Computed values

| Formula | Space group | Theory | Result |
|---|---|---|---|
| NbIrIn | P-62m | r2SCAN | unscreened Drude plasma frequency ħω_p 3.22 eV; lowest bare plasma energy over all polarisations 2.34 eV; lowest bulk plasmon energy 13.38 eV; solar absorptance of an opaque sample 45 %; light transmittance τ_v of a 10 nm layer 13 %; hyperbolic spectral bandwidth Δ(ħω) 0.00 eV |
| MgPtAu₄ | C2/c | r2SCAN | unscreened Drude plasma frequency ħω_p 6.23 eV; lowest bare plasma energy over all polarisations 5.88 eV; Q_LSP (−ε′/ε″) at 633 nm 0.59; solar absorptance of an opaque sample 32 %; light transmittance τ_v of a 10 nm layer 34 %; hyperbolic spectral bandwidth Δ(ħω) 0.00 eV |
| CaPtGa | Pnma | r2SCAN | unscreened Drude plasma frequency ħω_p 4.37 eV; lowest bare plasma energy over all polarisations 3.43 eV; Q_LSP (−ε′/ε″) at 633 nm 0.18; solar absorptance of an opaque sample 39 %; light transmittance τ_v of a 10 nm layer 33 %; interband ε_2 averaged over 800–2500 nm 31 |
| Ba2Zn4Al3Sn | P-4m2 | r2SCAN | unscreened Drude plasma frequency ħω_p 4.72 eV; lowest bare plasma energy over all polarisations 3.58 eV; lowest bulk plasmon energy 11.21 eV; Q_LSP (−ε′/ε″) at 633 nm 0.17; solar absorptance of an opaque sample 39 %; light transmittance τ_v of a 10 nm layer 24 % |
| HfFe₄In | F4̄3m | r2SCAN | unscreened Drude plasma frequency ħω_p 2.85 eV; lowest bulk plasmon energy 16.60 eV; solar absorptance of an opaque sample 40 %; light transmittance τ_v of a 10 nm layer 24 %; interband ε_2 averaged over 800–2500 nm 54 |
| tantalum monoxide | Pm3̄m | r2SCAN | unscreened Drude plasma frequency ħω_p 5.37 eV; lowest bulk plasmon energy 13.42 eV; solar absorptance of an opaque sample 44 %; light transmittance τ_v of a 10 nm layer 28 %; interband ε_2 averaged over 800–2500 nm 18 |
| Sc₂Ag₈Zn | C2/m | r2SCAN | unscreened Drude plasma frequency ħω_p 4.46 eV; lowest bare plasma energy over all polarisations 4.11 eV; lowest bulk plasmon energy 9.27 eV; Q_LSP (−ε′/ε″) at 633 nm 0.23; solar absorptance of an opaque sample 39 %; light transmittance τ_v of a 10 nm layer 31 % |
| CaIn₄Sn | Cmcm | r2SCAN | unscreened Drude plasma frequency ħω_p 5.91 eV; lowest bare plasma energy over all polarisations 5.30 eV; lowest bulk plasmon energy 11.86 eV; Q_LSP (−ε′/ε″) at 633 nm 1.5; solar absorptance of an opaque sample 17 %; light transmittance τ_v of a 10 nm layer 18 % |
| Sc₂InGa₂ | P4/mbm | r2SCAN | unscreened Drude plasma frequency ħω_p 3.54 eV; lowest bare plasma energy over all polarisations 3.31 eV; lowest bulk plasmon energy 13.91 eV; solar absorptance of an opaque sample 45 %; light transmittance τ_v of a 10 nm layer 23 %; hyperbolic spectral bandwidth Δ(ħω) 0.00 eV |
| Mg₅Pd₃Zn | P6₃/mcm | r2SCAN | unscreened Drude plasma frequency ħω_p 5.77 eV; lowest bare plasma energy over all polarisations 5.57 eV; lowest bulk plasmon energy 11.24 eV; Q_LSP (−ε′/ε″) at 633 nm 1.6; solar absorptance of an opaque sample 21 %; light transmittance τ_v of a 10 nm layer 35 % |
| MgMnCu₄Ga₂ | P4/mmm | r2SCAN | unscreened Drude plasma frequency ħω_p 6.39 eV; lowest bare plasma energy over all polarisations 5.85 eV; lowest bulk plasmon energy 14.23 eV; Q_LSP (−ε′/ε″) at 633 nm 0.17; solar absorptance of an opaque sample 36 %; light transmittance τ_v of a 10 nm layer 29 % |
| CuAgSn | F4̄3m | r2SCAN | unscreened Drude plasma frequency ħω_p 8.36 eV; lowest bulk plasmon energy 11.06 eV; Q_LSP (−ε′/ε″) at 633 nm 3.5; solar absorptance of an opaque sample 21 %; light transmittance τ_v of a 10 nm layer 50 %; interband ε_2 averaged over 800–2500 nm 24 |
| La₃Au₈Sn₃ | Immm | r2SCAN | unscreened Drude plasma frequency ħω_p 3.26 eV; lowest bare plasma energy over all polarisations 2.91 eV; lowest bulk plasmon energy 11.39 eV; Q_LSP (−ε′/ε″) at 633 nm 0.64; solar absorptance of an opaque sample 35 %; light transmittance τ_v of a 10 nm layer 27 % |
| Sc₂MnSi₂ | P4/mbm | r2SCAN | unscreened Drude plasma frequency ħω_p 2.69 eV; lowest bulk plasmon energy 16.49 eV; solar absorptance of an opaque sample 49 %; light transmittance τ_v of a 10 nm layer 30 %; hyperbolic spectral bandwidth Δ(ħω) 0.00 eV; interband ε_2 averaged over 800–2500 nm 31 |
| Ca₂Pt₅Cu₂In | P4/mbm | r2SCAN | unscreened Drude plasma frequency ħω_p 3.72 eV; lowest bare plasma energy over all polarisations 3.29 eV; lowest bulk plasmon energy 11.23 eV; Q_LSP (−ε′/ε″) at 633 nm 0.22; solar absorptance of an opaque sample 38 %; light transmittance τ_v of a 10 nm layer 25 % |
| Y2Ni4Ge3Sb | P-4m2 | r2SCAN | unscreened Drude plasma frequency ħω_p 4.64 eV; lowest bare plasma energy over all polarisations 4.05 eV; lowest bulk plasmon energy 16.01 eV; Q_LSP (−ε′/ε″) at 633 nm 0.00; solar absorptance of an opaque sample 44 %; light transmittance τ_v of a 10 nm layer 35 % |